Computed values

crystal; symmetry; system; theory; remark; result
α-Al₂O₃; R3̄c; tantalum at the aluminum position, charge -1, spin 3/2, about C3 symmetry, nucleus: O with 3 Al at 1.81 to 1.99 Å and 1 Ta at 2.16 Å, 2.16 Å from the atom with the most spin, mean of 3 alike; HSE06; -; "¹⁷O principal hyperfine coupling constant (smallest in magnitude) 1.49 MHz; ¹⁷O principal hyperfine coupling constant (middle by magnitude) -2.45 MHz; largest-magnitude principal value of the ¹⁷O hyperfine tensor -3.66 MHz; A_iso^core(¹⁷O) 1.13 MHz"
homogeneous gas-phase protolytic reaction between Ti(NH₂)₃F and NH₃ producing Ti(NH₂)₄ and HF; -; -; ωB97X-D3(BJ); -; "internuclear separation of the reacting Ti–F bond in the first reactant 1.79 Å; Ti–F Mayer bond order in the first reactant (reacting bond) 0.89; Hirshfeld charge of Ti in the first reactant 0.63 e; r(H-N) for the reacting bond of reactant 2 1.01 Å; Mayer bond order in reactant 2 of the H–N bond involved in the reaction 1.00"
GaN; -; pair made of a vacancy on the nitrogen sublattice and tin at the gallium position, charge +1, spin 1/2, about C1 symmetry, nucleus: Ga with 3 N at 1.92 to 1.94 Å, 3.4 Å from the atom with the most spin; DD-PBE0 on HSE06 geometries; -; "⁶⁹Ga quadrupolar coupling constant CQ 50.2 MHz; spin density integrated over the atom's Voronoi cell 0.125 electrons"
amorphous In-Ga-Zn oxide (In:Ga:Zn = 4:1:1); -; "O atom (bonded to 3 In and 1 Ga; 3.62 Å from the defect) at an O vacancy (charge 0; the missing O was bonded to 3 In and 1 Zn; nearest metals In at 1.9 Å, In at 2.2 Å, Zn at 2.5 Å, In at 2.6 Å and Ga at 3.2 Å)"; HSE06 on r2SCAN geometries; "such values missed their lab check; a learned potential made the glass"; ¹⁷O quadrupole coupling constant (C_Q) 2.90 MHz
amorphous Ga-Zn oxide (Ga:Zn = 2:1); -; O atom (bonded to 2 Ga and 1 Zn at 1.81 to 1.99 Å), defect-free, quenched sample 4; r²SCAN; "such values missed their lab check; a learned potential made the glass"; "¹⁷O quadrupole coupling constant (C_Q) 5.04 MHz; electric field gradient asymmetry parameter 0.57"
C; Fd-3m; Sn on C's site next to a vacancy of C, in its lowest form at each charge; r²SCAN; -; "defect relaxation volume in charge state -1 at EF = E_VBM 11.0 Å^3; relaxation volume ΔV_rel of the -1 charge state, Fermi energy at the conduction band edge 10.1 Å^3; lowest (most negative or least positive) strain derivative of the formation energy among defect orientations, (001) biaxial tension, charge state -1, Fermi level at the valence band maximum -578 meV/%; largest (most positive) strain derivative of the formation energy among defect orientations, (001) biaxial tension, charge state -1, Fermi level at the valence band maximum -537 meV/%; lowest slope of formation energy vs. tensile strain among defect orientations, uniaxial stress along [110], charge -1, Fermi level at the valence band maximum -456 meV/%; maximum strain derivative of the defect formation energy over orientations, uniaxial tension along [110], charge state -1, Fermi level at the VBM -115 meV/%"
HfB2; P6/mmm; Zr on Hf's site; r²SCAN; "not checked against measurements; may not be converged with the cell's size"; solution energy of Zr relative to bulk Zr and bulk Hf 0.03 eV
t-phase Hf₀.₇₅Zr₀.₂₅O₂ (P42/nmc) with 3.12% Mg (cation-site basis) and 1.56% compensating O vacancies (O-site basis); -; stress-free, one quasi-random Hf23Zr8MgO63 cell; PBEsol; not checked against measurements; average high-frequency dielectric constant ε∞ 5.21